Computed values

Ag1 Ca2 Cu1 F8 [P-1]; r2SCAN; r.m.s. amplitude of vibration of copper parallel to the a axis at 298 K: 0.113 Å; rms vibrational amplitude of Cu in the b direction at 298 K: 0.098 Å; rms displacement of Cu along c at 298 K: 0.106 Å; r.m.s. amplitude of vibration of fluorine parallel to the a axis at 298 K: 0.117 Å; rms vibrational amplitude of F in the b direction at 298 K: 0.115 Å; rms displacement of F along c at 298 K: 0.116 Å
As2 K2 Si1 [Ibam]; r²SCAN+rVV10; r.m.s. amplitude of vibration of potassium parallel to the a axis at 298 K: 0.149 Å; rms vibrational amplitude of K in the b direction at 298 K: 0.151 Å; rms displacement of K along c at 298 K: 0.165 Å; r.m.s. amplitude of vibration of silicon parallel to the a axis at 298 K: 0.111 Å; rms vibrational amplitude of Si in the b direction at 298 K: 0.115 Å; rms displacement of Si along c at 298 K: 0.102 Å
Cl9 Na2 O2 Pr4 [P2_1/m]; r2SCAN; r.m.s. amplitude of vibration of sodium parallel to the a axis at 298 K: 0.165 Å; rms vibrational amplitude of Na in the b direction at 298 K: 0.185 Å; rms displacement of Na along c at 298 K: 0.156 Å; r.m.s. amplitude of vibration of praseodymium parallel to the a axis at 298 K: 0.098 Å; rms vibrational amplitude of Pr in the b direction at 298 K: 0.093 Å; rms displacement of Pr along c at 298 K: 0.118 Å
Dy1 O2 Rb1 [R-3m]; r2SCAN; rms displacement of Rb along c at 298 K: 0.100 Å; r.m.s. amplitude of thermal vibration of Rb transverse to the c-axis at T = 298 K: 0.108 Å; rms displacement of Dy along c at 298 K: 0.076 Å; r.m.s. amplitude of thermal vibration of Dy transverse to the c-axis at T = 298 K: 0.062 Å; rms displacement of O along c at 298 K: 0.084 Å; r.m.s. amplitude of thermal vibration of O transverse to the c-axis at T = 298 K: 0.079 Å
clinopyroxene MgGeO3; r2SCAN; r.m.s. amplitude of vibration of oxygen parallel to the a axis at 298 K: 0.076 Å; rms vibrational amplitude of O in the b direction at 298 K: 0.076 Å; rms displacement of O along c at 298 K: 0.073 Å
Na4ScSbO6 [C2]; r2SCAN; r.m.s. amplitude of vibration of sodium parallel to the a axis at 298 K: 0.109 Å; rms vibrational amplitude of Na in the b direction at 298 K: 0.098 Å; rms displacement of Na along c at 298 K: 0.103 Å; r.m.s. amplitude of vibration of scandium parallel to the a axis at 298 K: 0.063 Å; rms vibrational amplitude of Sc in the b direction at 298 K: 0.063 Å; rms displacement of Sc along c at 298 K: 0.074 Å
Ca1 Fe1 La1 O6 Ti1 [Pc]; r²SCAN+U; r.m.s. amplitude of vibration of calcium parallel to the a axis at 298 K: 0.083 Å; rms vibrational amplitude of Ca in the b direction at 298 K: 0.085 Å; rms displacement of Ca along c at 298 K: 0.087 Å; r.m.s. amplitude of vibration of lanthanum parallel to the a axis at 298 K: 0.074 Å; rms vibrational amplitude of La in the b direction at 298 K: 0.076 Å; rms displacement of La along c at 298 K: 0.073 Å
Li5 O5 Ta1 [C2/m]; r2SCAN; r.m.s. amplitude of vibration of lithium parallel to the a axis at 298 K: 0.112 Å; rms vibrational amplitude of Li in the b direction at 298 K: 0.107 Å; rms displacement of Li along c at 298 K: 0.103 Å; r.m.s. amplitude of vibration of tantalum parallel to the a axis at 298 K: 0.060 Å; rms vibrational amplitude of Ta in the b direction at 298 K: 0.059 Å; rms displacement of Ta along c at 298 K: 0.058 Å